Formula; Symmetry; Case; Method; Theoretical widest DOS gap near the Fermi level E_F [eV]; Theoretical occupied-unoccupied gap [eV]
orthorhombic Be3S2Se2Zn; Cmm2, orthorhombic; Zn_i^{0} defect, simulation box of 32 atoms; DD-r2SCANH; 2.449; 2.449
AlSeAt; C2/m; -; mTASK; 2.772; 2.772
tetragonal CdMg2Se5Zn2; I-4m2, tetragonal; V_Se^{0} defect (next to 2 Cd and 2 Zn), simulation box of 30 atoms; HSE06; 2.414; 2.414
monoclinic AuCsSeTe2; C2/c, monoclinic; -; HSE06; 1.364; 1.364